At the DFT (r2SCAN) level, SrCoN in P42/mmc shows an enthalpy of formation of -0.6 eV per atom.

At the r2SCAN+rVV10 level, Cs2 Np1 Pu1 Se4 in P2/m, monoclinic shows an enthalpy of formation of -1.8 eV per atom.

According to DFT (r2SCAN), Ba3 Ga2 Hf1 O8 in P-3m1, trigonal has an enthalpy of formation of -2.9 eV per atom.

At the DFT (r2SCAN) level, Au1 Ba4 Pd2 in I-42d, tetragonal shows an enthalpy of formation of -0.6 eV per atom.